We ran r2SCAN+U on FeCdF4 (Pmn2_1) and found that its formation energy from the elements is -2.5 eV per atom.

We ran DFT-r2SCAN on Mn2KRbN2 (P4mm) and found that its formation energy from the elements is -0.3 eV per atom.

We ran DFT-r2SCAN on MnKCs2F6 (I4/mmm) and found that its formation energy from the elements is -3.0 eV per atom.

When Ca2BC2 (I4/mmm) is calculated with DFT-PBE, the formation energy from the elements is 0.0 eV per atom.

When MgP4 (C2/c) is calculated with r2SCAN+rVV10, the formation energy from the elements is -0.3 eV per atom.

When TaInBa2O6 (Fm-3m) is calculated with DFT-PBE, the formation energy from the elements is -2.7 eV per atom.

We ran r2SCAN+rVV10 on Cs5SeI3 (P6_3cm) and found that its formation energy from the elements is -1.6 eV per atom.

We ran r2SCAN+rVV10 on Na4HgAs2 (I212121) and found that its formation energy from the elements is -0.4 eV per atom.

We ran DFT-HSE06 on LuHfO3F (P21) and found that its formation energy from the elements is -3.7 eV per atom.

We ran DFT-PBE on Au2LaNa (Cmcm) and found that its formation energy from the elements is -0.6 eV per atom.

We ran DFT-PBE on Fe2RbSbTe2 (Cmcm) and found that its formation energy from the elements is -0.2 eV per atom.

When Pt2Rh3Sr (P6/mmm) is calculated with DFT-r2SCAN, the formation energy from the elements is -0.3 eV per atom.

When Zn3Al2Te6 (P1) is calculated with HSEsol, the formation energy from the elements is -0.6 eV per atom.

When Er3Cu3Sb4 (I-43d) is calculated with DFT-r2SCAN, the formation energy from the elements is -0.8 eV per atom.

When PrSbTe (Pnma) is calculated with DFT-PBE, the formation energy from the elements is -1.2 eV per atom.

When 3R-Ta2CS2 (R-3m) is calculated with r2SCAN+rVV10, the formation energy from the elements is -1.1 eV per atom.

When defect chalcopyrite SnHg2Se4 is calculated with DFT-PBE, the formation energy from the elements is -0.3 eV per atom.

We ran DFT-r2SCAN on WNbKO6 (Pmn2_1) and found that its formation energy from the elements is -2.6 eV per atom.

We ran r2SCAN+rVV10 on Be8O2N3F3 (P-3m1) and found that its formation energy from the elements is -2.3 eV per atom.

When CrBiCl6 (R3) is calculated with r2SCAN+rVV10, the formation energy from the elements is -1.4 eV per atom.

When ThCuTlSe3 (Cmcm) is calculated with DFT-r2SCAN, the formation energy from the elements is -1.2 eV per atom.

We ran DFT-r2SCAN on CoFeP (F-43m) and found that its formation energy from the elements is -0.3 eV per atom.

We ran LAK on Na5CsP2 (Immm) and found that its formation energy from the elements is -0.4 eV per atom.

When FeSbO4 (P21/c) is calculated with r2SCAN+rVV10, the formation energy from the elements is -1.7 eV per atom.

When CuSiO3 (Pmma) is calculated with DFT-PBE, the formation energy from the elements is -1.8 eV per atom.

We ran DFT-PBE on Mn2Si (P-3m1) and found that its formation energy from the elements is -0.3 eV per atom.

When SnCoF6 (R-3) is calculated with DFT-r2SCAN, the formation energy from the elements is -2.6 eV per atom.

When Pd3Sb (I4/mmm) is calculated with DFT-r2SCAN, the formation energy from the elements is -0.4 eV per atom.

We ran r2SCAN+U on FeLiF4 (P2_12_12) and found that its formation energy from the elements is -2.8 eV per atom.

We ran DFT-PBE on BiTmBa2O6 (R-3) and found that its formation energy from the elements is -2.4 eV per atom.

When Ni4MgLu (F-43m) is calculated with DFT-PBEsol, the formation energy from the elements is -0.4 eV per atom.

We ran DFT-r2SCAN on Ni6Lu13 (Im-3) and found that its formation energy from the elements is -0.2 eV per atom.